Computed values

α-Al2O3 (R-3c), nearest-neighbor Ca_Al–V_Al pair, charge -3, spin 1/2, about C1 symmetry, nucleus: Al with 6 O at 1.83 to 1.97 Å, part of the defect, 3.7 Å from the atom with the most spin
functional: DD-PBE0 on HSE06 geometries
e²qQ/h of ²⁷Al: -6.91 MHz
spin density integrated over the atom's Voronoi cell: 0.000 electrons

AlN, nearest-neighbor C_N–Y_Al pair, charge 0, spin 1/2, about C3v symmetry, nucleus: Al with 4 N at 1.89 to 1.95 Å, 7.15 Å from the atom with the most spin
functional: DD-PBE0 on HSE06 geometries
e²qQ/h of ²⁷Al: 3.77 MHz
spin density integrated over the atom's Voronoi cell: 0.001 electrons